Simulation summary

## LaB2O4F [Pbca, No. 61]
r²SCAN results
conduction-band effective mass along b: 28 m_e
electron effective mass me* along the c direction: 49 m_e

## Al5As3S3 [Pmm2, No. 25]
r²SCAN results
me* along a: 0.22 m_e
electron effective mass me* along the c direction: 0.60 m_e
conduction-band effective mass along b: 0.66 m_e

## CH3N5 [P2_12_12_1, No. 19]
r2SCAN+rVV10 results
conduction-band effective mass along b: 1.0 m_e
me* along a: 2.1 m_e

## CaSe2O5 (calcium diselenite) [C2/c, No. 15]
r²SCAN results
effective mass mn* for electrons 7° away from [10−1]: 1.7 m_e
conduction-band effective mass along b: 3.8 m_e
effective mass mn* for electrons 11° away from [101]: 9.8 m_e

## SrTeO3 (strontium tellurite) [C2, No. 5]
r²SCAN results
conduction-band effective mass along b: 5.2 m_e
conduction-band effective mass at 7° from the c axis: 17 m_e
electron effective mass at 7° from the normal to the bc plane: 38 m_e

## LiTl2Cr3F12 [C2]
r2SCAN+U results
conduction-band effective mass along b: 3.7 m_e
electron effective mass at 18° from c*: 14 m_e

## langasite-type Ba3Ga2Ge4O14
r²SCAN results
effective mass of conduction electrons within the a–b plane: 0.39 m_e
electron effective mass me* along the c direction: 0.36 m_e

## Ba4Sb4Se11 [Pnnm, No. 58]
r2SCAN+rVV10 results
electron effective mass me* along the c direction: 1.2 m_e
me* along a: 1.7 m_e
conduction-band effective mass along b: 3.6 m_e